DFT results

FeTiN₂ in R3m / r2SCAN / net magnetic moment 0.0 μB per atom
Sc₄Hf₄SnC₆ in P2/m / r2SCAN / net magnetic moment 0.0 μB per atom
BaGe₆N₈ in Imm2 / r2SCAN / net magnetic moment 0.0 μB per atom
Rh₂InPb in Fm3̄m / r2SCAN / net magnetic moment 0.2 μB per atom
YRh₃Be in Pm3̄m / r2SCAN / net magnetic moment 0.0 μB per atom
Ti₆ReOs₄Bi in P4/nmm / r2SCAN / net magnetic moment 0.0 μB per atom
CdSi12O24 in Cm / r2SCAN / net magnetic moment 0.0 μB per atom
Th3As3Te in R3c / r2SCAN / net magnetic moment 0.0 μB per atom
LiRh3Ga2 in P-3m1 / r2SCAN / net magnetic moment 0.0 μB per atom
AgHgCd₂InTeS₄ in P1 / r2SCAN+rVV10 / net magnetic moment 0.0 μB per atom
PbGe7O16 in P1 / r2SCAN / net magnetic moment 0.0 μB per atom
BaSiF6 in R-3m / r2SCAN+rVV10 / net magnetic moment 0.0 μB per atom
Ag₁₆Al₁₆GeTe₇S₂₄ in P2 / r2SCANh / net magnetic moment 0.0 μB per atom
W₂Ge in P4/nmm / rev-vdW-DF2 / net magnetic moment 0.0 μB per atom
Tl2ZrS3 in P21/m / r2SCAN+rVV10 / net magnetic moment 0.0 μB per atom
Mg₂NiRhSb₂ in P4̄m2 / r2SCAN / net magnetic moment 0.0 μB per atom
ZrW₃Zn in P4mm / r2SCAN / net magnetic moment 0.0 μB per atom
Ce₁₁BiO₂₄ in P2/m / r2SCAN / net magnetic moment 0.0 μB per atom
Ta12Nb3Hg3N7 in P-31m / r2SCAN / net magnetic moment 0.0 μB per atom
Na₂LiNbO₄ in P2/c / r2SCAN / net magnetic moment 0.0 μB per atom
Ba₅FeMo₄O₂₀ in I4₁/a / r2SCAN+U (remark: the magnetic order is undecided) / net magnetic moment 0.0 μB per atom
BeCoRhO₄ in P4₁22 / r2SCAN / net magnetic moment 0.0 μB per atom
Sr₃Sc₂Si₃O₁₂ in Ia3̄d / r2SCAN / net magnetic moment 0.0 μB per atom
CuSi₂N₃ in Cc / r2SCAN / net magnetic moment 0.0 μB per atom